First-principles data

Calculations on an O atom (bonded to 4 In; 3.70 Å from the defect) at an O vacancy holding two H (charge +2; as one H on metal and a hydroxyl; the missing O was bonded to 4 In; nearest metals In at 2.2 Å, In at 2.2 Å, In at 2.2 Å, In at 2.7 Å and In at 3.8 Å) in a-InGaO (In:Ga = 3:1) with LAK on r2SCAN geometries (remark: such values missed their lab check; a learned potential made the glass) yield a C_Q(¹⁷O) of 1.80 MHz.

With DFT (r2SCAN), we obtain for an O atom (bonded to 1 In and 2 Ga at 1.82 to 2.19 Å) in a-InGaO (In:Ga = 1:2) (undefected host, quenched structure no. 4) (remark: such values missed their lab check; a learned potential made the glass) a C_Q(¹⁷O) of 6.14 MHz and an asymmetry parameter η of the electric field gradient tensor of 0.27.

With HSE06 on r2SCAN geometries, we obtain for an O atom (bonded to 2 In and 2 Ga; 2.34 Å from the defect) at an O vacancy holding one H (charge -1; as H on metal; the missing O was bonded to 1 In, 2 Ga and 1 Zn; nearest metals Ga at 1.8 Å, In at 1.9 Å, Ga at 2.3 Å, Zn at 2.3 Å and Ga at 3.5 Å) in amorphous In-Ga-Zn oxide (In:Ga:Zn = 3:2:1) (remark: such values missed their lab check; a learned potential made the glass; metals trap two of the electrons, and in HSE06 such forms are almost never as stable as charge +1) a C_Q(¹⁷O) of -3.26 MHz.

With LAK on r2SCAN geometries, we obtain for an O atom (bonded to 2 In and 2 Zn; 3.61 Å from the defect) at an O vacancy with one H 4.0 Å away (charge +1; as H on metal; the missing O was bonded to 1 In and 2 Zn; the metals nearest to the vacant site are Zn at 1.8 Å, In at 2.2 Å, Zn at 2.3 Å, In at 2.8 Å and Ga at 3.1 Å) in amorphous phase of InGaZnO4 (270 K/ps quench) (remark: such values missed their lab check; a learned potential made the glass; includes a lasting rearrangement of the glass; the sign means little, as η is near 1) a C_Q(¹⁷O) of 4.00 MHz.

With DFT (r2SCAN), we obtain for an O atom (bonded to 3 Ga; 2.79 Å from the defect) at an O vacancy holding one H (charge +1; as H on metal; the missing O was bonded to 3 Ga; nearest metals Ga at 1.9 Å, Ga at 2.0 Å, Ga at 2.1 Å, Ga at 3.0 Å and Ga at 3.5 Å) in amorphous Ga-Zn oxide (Ga:Zn = 5:1) (remark: such values missed their lab check; a learned potential made the glass) a C_Q(¹⁷O) of 5.43 MHz and an asymmetry parameter η of the electric field gradient tensor of 0.34.

With LAK on r2SCAN geometries, we obtain for an O atom (bonded to 3 Ga; 2.94 Å from the defect) at an O vacancy holding two H (charge +2; as one H on metal and a hydroxyl; the missing O was bonded to 2 Ga and 2 Zn; nearest metals Ga at 1.9 Å, Zn at 1.9 Å, Ga at 2.4 Å, Zn at 2.5 Å and Zn at 3.3 Å) in a-GaZnO (Ga:Zn = 2:1) (remark: such values missed their lab check; a learned potential made the glass) a C_Q(¹⁷O) of 5.73 MHz.

With HSE06 on r2SCAN geometries, we obtain for an O atom (bonded to 1 Ga and 3 Zn; 2.61 Å from the defect) at interstitial H (charge +1; as a hydroxyl; nearest metals Ga at 2.4 Å, Zn at 2.5 Å, Zn at 2.5 Å, Zn at 2.7 Å and Zn at 2.7 Å) in a-GaZnO (Ga:Zn = 1:2) (remark: such values missed their lab check; a learned potential made the glass; includes a lasting rearrangement of the glass) a C_Q(¹⁷O) of 2.47 MHz.

Calculations on an O atom (bonded to 4 Ga; 3.70 Å from the defect) at an O vacancy (charge +2; the missing O was bonded to 3 Ga; nearest metals Ga at 1.9 Å, Ga at 2.4 Å, Ga at 2.7 Å, Ga at 3.0 Å and Ga at 3.2 Å) in amorphous Ga2O3 with HSE06 on r2SCAN geometries (remark: such values missed their lab check; a learned potential made the glass) yield a C_Q(¹⁷O) of -2.69 MHz.

With DFT (r2SCAN), we obtain for an O atom (bonded to 1 In and 2 Ga; 2.78 Å from the defect) at an O vacancy (charge +2; the missing O was bonded to 1 In and 2 Ga; nearest metals Ga at 2.1 Å, In at 2.1 Å, Ga at 2.6 Å, Ga at 3.0 Å and In at 3.5 Å) in amorphous 1:4:1 indium-gallium-zinc oxide (remark: such values missed their lab check; a learned potential made the glass) a C_Q(¹⁷O) of 4.46 MHz and an asymmetry parameter η of the electric field gradient tensor of 0.56.

Calculations on an O atom (bonded to 1 In and 2 Ga at 1.80 to 2.34 Å) in a-InGaO (In:Ga = 1:5) (undefected host, quenched structure no. 3) with DFT (r2SCAN) (remark: such values missed their lab check; a learned potential made the glass) yield a C_Q(¹⁷O) of 6.19 MHz and an asymmetry parameter η of the electric field gradient tensor of 0.52.

Calculations on an O atom (bonded to 3 In and 1 Zn; 3.20 Å from the defect) at an O vacancy with one H 3.1 Å away (charge -1; as H on metal; the missing O was bonded to 3 In; the metals nearest to the vacant site are In at 1.5 Å, In at 2.1 Å, In at 2.4 Å, Zn at 2.4 Å and In at 3.6 Å) in a-InZnO (In:Zn = 2:1) with DFT (r2SCAN) (remark: such values missed their lab check; a learned potential made the glass; it may ionize in a larger cell; metals trap two of the electrons, and in HSE06 such forms are almost never as stable as charge +1; includes a lasting rearrangement of the glass) yield a C_Q(¹⁷O) of -3.40 MHz and an asymmetry parameter η of the electric field gradient tensor of 0.40.

Calculations on an O atom (bonded to 1 Ga and 3 Zn; 3.27 Å from the defect) at an O vacancy (charge +2; the missing O was bonded to 2 Ga and 2 Zn; nearest metals Ga at 1.8 Å, Ga at 2.0 Å, Zn at 2.1 Å, Zn at 2.6 Å and Zn at 3.4 Å) in amorphous Ga-Zn oxide (Ga:Zn = 1:1) with LAK on r2SCAN geometries (remark: such values missed their lab check; a learned potential made the glass) yield a C_Q(¹⁷O) of 1.99 MHz.

Calculations on an O atom (bonded to 3 In and 1 Ga at 1.90 to 2.47 Å) in a-InGaO (In:Ga = 2:1) (undefected host, quenched structure no. 4) with HSE06 on r2SCAN geometries (remark: such values missed their lab check; a learned potential made the glass) yield a C_Q(¹⁷O) of 2.71 MHz.

Calculations on an O atom (bonded to 1 In, 1 Ga and 1 Zn; 3.51 Å from the defect) at an O vacancy holding one H (charge +1; as H on metal; the missing O was bonded to 1 In and 2 Ga; nearest metals Ga at 1.6 Å, In at 2.5 Å, Ga at 2.8 Å, Ga at 2.8 Å and In at 3.2 Å) in amorphous In-Ga-Zn oxide (In:Ga:Zn = 2:3:1) with LAK on r2SCAN geometries (remark: such values missed their lab check; a learned potential made the glass; includes a lasting rearrangement of the glass) yield a C_Q(¹⁷O) of -3.79 MHz.

Calculations on an O atom (bonded to 1 Ga and 2 Zn; 3.92 Å from the defect) at interstitial H (charge -1; as a hydroxyl; nearest metals Zn at 2.6 Å, Zn at 2.6 Å, In at 2.6 Å, In at 2.6 Å and Ga at 2.7 Å) in amorphous 5:1:3 indium-gallium-zinc oxide with HSE06 on r2SCAN geometries (remark: such values missed their lab check; a learned potential made the glass; metals trap two of the electrons, and in HSE06 such forms are almost never as stable as charge +1; includes a lasting rearrangement of the glass) yield a C_Q(¹⁷O) of 2.03 MHz.

Calculations on an O atom (bonded to 2 Ga and 1 Zn; 3.60 Å from the defect) at an O vacancy (charge 0; the missing O was bonded to 2 Ga and 1 Zn; nearest metals Ga at 1.6 Å, Ga at 1.8 Å, Zn at 2.5 Å, Zn at 3.0 Å and Zn at 3.4 Å) in a-GaZnO (Ga:Zn = 1:5) with LAK on r2SCAN geometries (remark: such values missed their lab check; a learned potential made the glass) yield a C_Q(¹⁷O) of 4.90 MHz.

Calculations on an O atom (bonded to 3 In and 1 Zn; 3.54 Å from the defect) at interstitial H (charge +1; as a hydroxyl; nearest metals In at 2.5 Å, Ga at 2.5 Å, In at 2.6 Å, In at 2.7 Å and Zn at 2.8 Å) in amorphous In-Ga-Zn oxide (In:Ga:Zn = 3:1:2) with DFT (r2SCAN) (remark: such values missed their lab check; a learned potential made the glass) yield a C_Q(¹⁷O) of -2.58 MHz and an asymmetry parameter η of the electric field gradient tensor of 0.67.

With HSE06 on r2SCAN geometries, we obtain for an O atom (bonded to 1 In and 2 Ga; 2.77 Å from the defect) at an O vacancy holding one H (charge -1; as H on metal; the missing O was bonded to 1 In and 2 Ga; nearest metals Ga at 2.0 Å, Ga at 2.2 Å, In at 2.3 Å, In at 2.8 Å and In at 3.5 Å) in a-InGaO (In:Ga = 1:1) (remark: such values missed their lab check; a learned potential made the glass; metals trap two of the electrons, and in HSE06 such forms are almost never as stable as charge +1; includes a lasting rearrangement of the glass) a C_Q(¹⁷O) of -5.39 MHz.

Calculations on an O atom (bonded to 3 In at 2.09 to 2.19 Å) in amorphous-phase In2O3 (undefected host, quenched structure no. 5) with DFT (r2SCAN) (remark: such values missed their lab check; a learned potential made the glass) yield a C_Q(¹⁷O) of 4.68 MHz and an asymmetry parameter η of the electric field gradient tensor of 0.15.

With LAK on r2SCAN geometries, we obtain for an O atom (bonded to 2 In, 1 Ga and 1 Zn; to 1 In, 1 Ga and 1 Zn without the defect; 2.82 Å from the defect) at interstitial H (charge -1; as a hydroxyl; nearest metals Zn at 2.3 Å, Zn at 2.3 Å, Zn at 2.5 Å, Zn at 2.6 Å and Zn at 2.8 Å) in amorphous 2:1:3 indium-gallium-zinc oxide (remark: such values missed their lab check; a learned potential made the glass; metals trap two of the electrons, and in HSE06 such forms are almost never as stable as charge +1; includes a lasting rearrangement of the glass) a C_Q(¹⁷O) of -4.03 MHz.